Computed values

## ScZr<sub>3</sub>N (Cmcm, no. 63)
PET-OMat-S (machine-learned potential) results
Hill shear modulus: 52.34 GPa
E<sub>VRH</sub>: 133.4 GPa
ν<sub>H</sub>: 0.275
v<sub>L</sub> (polycrystal): 5.429 km/s
isotropic aggregate V<sub>S</sub>: 3.025 km/s
Debye temperature (elastic): 373.8 K

## L10 VIr (P4/mmm), neutral B interstitial, under +0.75% of biaxial strain in the (001) plane, 32-atom cell, Ir-rich
optB88-vdW results
remark: doubtful: it includes the strain energy of another functional's geometry
defect formation energy: 0.6 eV

## ScIr<sub>3</sub>, (111) thin film, ca. 9 Å thick, outermost scandium exchanged for lanthanum
PBE results
remark: doubtful
DOS within ~0.2 eV of E<sub>F</sub>: 0.802 states/eV per atom

## WMoS<sub>3</sub>Te (P3m1, no. 156), Cl<sub>S</sub> defect (site 1 of 3), 1/12 substitution
r²SCAN+D3(BJ) results
substitutional energy: 1.6 eV

## (100) LiFeP surface (P4/nmm, no. 129), slab thickness = 3.6 Å
PBEsol results
remark: doubtful
surface energy: 1.8 J m⁻²

## Al8AsP3Sb4 (R3m)
rSCAN results
remark: doubtful: it includes the strain energy of another functional's geometry
mixing energy relative to Al<sub>2</sub>AsSb and Al<sub>2</sub>PSb in the R3m structure: 1.086 meV atom⁻¹

## Mg2PCl (P-6m2)
MACE-MPA-0 (machine-learned potential) results
Hill shear modulus: 15.43 GPa
E<sub>VRH</sub>: 42.15 GPa
C<sub>11</sub>: 61.86 GPa
C<sub>12</sub>: 51.94 GPa
C<sub>13</sub>: 31.63 GPa
C<sub>33</sub>: 127.4 GPa

## Bi<sub>4</sub>Se<sub>2</sub>S<sub>3</sub>Te (Cm, no. 8)
PBE+D3 results
m<sub>e</sub>*: 0.18 m0

## SnGeSi6 (P-42m), neutral Sn-on-Ge antisite, 32-atom cell, from the pure elements
vdW-DF-cx results
remark: doubtful: it includes the strain energy of another functional's geometry
defect formation energy: 0.5 eV

## (11-20) Au<sub>3</sub>AgIn surface (P3m1, no. 156), slab thickness = 6.9 Å
r²SCAN results
remark: doubtful: it includes the strain energy of another functional's geometry
surface energy: 0.8 J m⁻²

## (110) half-Heusler ScAuSn surface (F-43m, no. 216), slab thickness = 4.5 Å
PBE results
E<sub>vac</sub> − E<sub>CBM</sub>: 3.8 eV

## ordered Sn<sub>0.375</sub>Si<sub>0.125</sub>Ge<sub>0.5</sub> (P-43m, no. 215)
GFN1-xTB (tight binding) results
Hill shear modulus: 23.77 GPa
E<sub>VRH</sub>: 63.92 GPa
mixing energy relative to SiGe and SnGe in the F-43m structure: -22.82 meV atom⁻¹
ν<sub>H</sub>: 0.344
empirical Vickers hardness estimate: 3.590 GPa
v<sub>L</sub> (polycrystal): 4.369 km/s